PBEsol (partly with r2SCAN force constants) + T-matrix and Boltzmann transport run on cubic BN, Mg substitutional on B (Mg_B), defect density 1e20 cm-3, +1 charge state, 2 unpaired spins, electron-phonon scattering not included (remark: the same calculation in r2SCAN missed its lab check on dopants that give free carriers; the defect's scattering is probably a little low; leaves out scattering by the defect's spin or reorientation; rough, as its spin state depends on the k-points) finished: reduction of the lattice thermal conductivity at 300 K = 57 %, added thermal resistivity at 300 K = 1.6 m K/kW
CCSD(T)//ωB97X-D3(BJ) run on ZrH2F⁺ formation from gas-phase ZrH2F2 (e⁻ + ZrH2F2 → ZrH2F⁺ + F + 2e⁻) (remark: not checked against measurements) finished: thermochemical threshold energy at 0 K = 14.49 eV
r2SCAN+rVV10 run on unsupported 8-cation-layer (101) slab cleaved from ferroelectric o-HfO2 (Pca21), P along [001], double-sided H2O adsorption (4 per face) with 1 H⁺ removed at P+ and re-adsorbed at P−, all per 36 Å² cell (remark: not checked against measurements) finished: mean bond length of OH bound to 3 cations (at the polarization's positive face) = 2.25 Å, mean Bader charge of OH bound to 3 cations (at the polarization's positive face) = -0.68 e, mean Bader charge of H2O bound to no cations (at the polarization's positive face) = 0.01 e
rev-vdW-DF2 run on CHCHC* dissociation to CCHC* + H* on N/Rh(111) with 4.0 N atoms/nm², periodic surface cell of 1.01 square nanometres (remark: the layer rearranges into a higher form than its reference, and a lower one may exist) finished: C-H distance in the transition state (breaking bond) = 1.65 Å, magnitude of the transition state's imaginary frequency (rigid slab) = 799 cm-1, net Bader charge on the adsorbate in the transition state = -0.51 e, zero-point correction to the forward barrier = -0.15 eV
rev-vdW-DF2 run on reaction Ti(CH3CH(CH3)O)2(NH)* → Ti(CH3CH(CH3)OH)(CH3CH(CH3)O)N* on N/Ti-terminated TiN(100) (remark: this method puts whole depositions too far uphill) finished: reaction energy (each species adsorbed separately) = 1.60 eV
LAK + Boltzmann transport run on hcp Ru(11-20) with one adsorbed Ta atom per cell, 80 Å² surface cell (remark: the same calculation in r2SCAN missed its lab check) finished: diffuseness 1 - p of electron scattering (share of drift momentum lost, 0 if specular) = 0.781, added resistivity times thickness per surface of a thick film (averaged over current directions) = 6.00 μΩ cm nm, added resistivity times thickness per surface of a thick film (current along [0001]) = 3.30 μΩ cm nm, added resistivity times thickness per surface of a thick film (current along [1-100]) = 8.69 μΩ cm nm, diffuse-scattering cross-section per defect = 10.8 Å², rise in resistivity times thickness over the clean surface's, scaled to one defect per nm² = 0.83 μΩ cm nm
PBE0-D3(BJ) run on gaseous CH2CHNH2 finished: dipole moment = 1.59 D, HOMO energy = -6.06 eV, calculated HOMO-LUMO gap = 5.85 eV, zero-point energy = 181.5 kJ/mol, standard entropy at 298 K = 266 J/(mol K)
r2SCAN-D4//ωB97X-D3(BJ) run on product complex of the gas-phase reaction Mo(N(CH3)2)4 + SiH3NHSiH3 → Mo(N(SiH3)2)(N(CH3)2)3 + HN(CH3)2, singlet; second reactant: a molecular model of an imide bridge; surface modeled: silicon nitride (remark: not checked against measurements) finished: enthalpy at 298 K relative to the separated reactants = -21.5 kJ/mol